Simulation summary

Task: estimate the rSCAN result for CdPbSSe (R3m) (remark: doubtful: it includes the strain energy of another functional's geometry).
Answer: E<sub>f</sub> -0.65 eV/atom

Task: estimate the DFT-PBEsol result for HfN<sub>4</sub>Pb<sub>2</sub>Ti (Cm) ((1,1) superlattice).
Answer: E<sub>f</sub> -0.69 eV/atom

Task: estimate the r2SCAN+D3(BJ) result for MoNbS<sub>2</sub>Se<sub>2</sub> (Cm) ((1,1) superlattice).
Answer: E<sub>f</sub> -1.01 eV/atom

Q: What does DFT-PBEsol give for rock-salt NaCl (Fm-3m)?
A: The E<sub>f</sub> is -1.84 eV/atom.
When it is measured, the formation enthalpy is -413 kJ/mol (NaCl type, 298 K).

Q: What does DFT (LDA) give for L12 Fe3Pt (Pm-3m) (remark: doubtful: it includes the strain energy of another functional's geometry)?
A: The E<sub>f</sub> is 0.01 eV/atom.

Task: estimate the DFT-PBEsol result for AgLi<sub>2</sub>Sb (F-43m).
Answer: E<sub>f</sub> -0.47 eV/atom

Task: estimate the DFT-r2SCAN result for CoFeNiPd (R3m) (remark: doubtful: it includes the strain energy of another functional's geometry).
Answer: E<sub>f</sub> 0.06 eV/atom

Task: estimate the vdW-DF2 result for MnNiPdPt (Pmmm) (remark: doubtful: it includes the strain energy of another functional's geometry).
Answer: E<sub>f</sub> -0.12 eV/atom

Task: estimate the optB88-vdW result for C<sub>2</sub>HfMo (P-3m1) (remark: doubtful: it includes the strain energy of another functional's geometry).
Answer: E<sub>f</sub> -0.24 eV/atom

Task: estimate the DFT-r2SCAN result for AgCl<sub>2</sub>Na (Pmmm) ((3,3) superlattice) (remark: doubtful: it includes the strain energy of another functional's geometry).
Answer: E<sub>f</sub> -1.36 eV/atom

Q: What does DFT-PBEsol give for CHfNZr (P-6m2) ((2,2) superlattice) (remark: doubtful: it includes the strain energy of another functional's geometry)?
A: The E<sub>f</sub> is -1.34 eV/atom.

Task: estimate the DFT-PBE result for η-AuSn4 (Ccce).
Answer: E<sub>f</sub> -0.07 eV/atom
Experiment gives AuSn4 (η, Aea2) a formation enthalpy of -38.7 kJ/mol (273 K).

Q: What does DFT-PBE give for TiNbCuRuAl4 (P-4m2) ((2+2) SL)?
A: The E<sub>f</sub> is -0.31 eV/atom.

Q: What does MACE-MPA-0 (machine-learned potential) give for TiWCo4 (F-43m)?
A: The E<sub>f</sub> is -0.12 eV/atom.

Q: What does SevenNet-l3i5+D3(BJ) (machine-learned potential) give for a nanosheet of BiSbSe<sub>3</sub>?
A: The E<sub>f</sub> is -0.27 eV/atom.

Task: estimate the MACE-MPA-0 (machine-learned potential) result for TiHfCN (P4/mmm).
Answer: E<sub>f</sub> -1.38 eV/atom

Task: estimate the DFT-PBE result for HfN<sub>3</sub>VZr (P3m1) (remark: doubtful).
Answer: E<sub>f</sub> -1.41 eV/atom

Task: estimate the DFT-PBEsol result for CSiSn<sub>2</sub> (P-4m2).
Answer: E<sub>f</sub> 0.66 eV/atom

Task: estimate the PET-OMAD-S (machine-learned potential) result for a nanosheet of Bi<sub>3</sub>N<sub>4</sub> (remark: doubtful: it includes the strain energy of another functional's geometry).
Answer: E<sub>f</sub> 1.01 eV/atom

Task: estimate the MS2 result for Al<sub>2</sub>AsGaP<sub>2</sub> (Imm2).
Answer: E<sub>f</sub> -0.61 eV/atom

Task: estimate the PET-MAD-S 1.6 (machine-learned potential) result for TiPtSe2Te2 (P3m1) (2 + 2 superlattice).
Answer: E<sub>f</sub> -0.75 eV/atom

Task: estimate the RPBE result for chalcopyrite-type zinc tin antimonide (remark: doubtful: it includes the strain energy of another functional's geometry).
Answer: E<sub>f</sub> -0.07 eV/atom

Q: What does DFT-PBEsol give for Ge<sub>2</sub>Si<sub>2</sub>VW (Cmmm) (remark: doubtful: it includes the strain energy of another functional's geometry)?
A: The E<sub>f</sub> is -0.29 eV/atom.

Task: estimate the DFT (LDA) result for C<sub>4</sub>HfNb<sub>2</sub>Ta (P-6m2) ((1,1) superlattice) (remark: doubtful: it includes the strain energy of another functional's geometry).
Answer: E<sub>f</sub> -0.48 eV/atom